Task: estimate the rev-vdW-DF2 result for the band of the torsion of OH bonded to Si (the higher in wavenumber of 2 such; one mode per cell) at the reacting site after the step Hf-O-H* + GaMe3 → Hf-O-GaMe2* + CH4 (earlier: HfCl4 binds at O-H and loses Cl as HCl, then H2O replaces the grafted group's Cl with OH, releasing HCl (three times)) on α-cristobalite SiO2(101) with 4.9 single silanols per nm² (1.6 nm² cell) (remark: not checked against measurements; the product may have lower forms).
Answer: integrated IR absorption intensity per cell, polarised along the surface normal 5.4 km/mol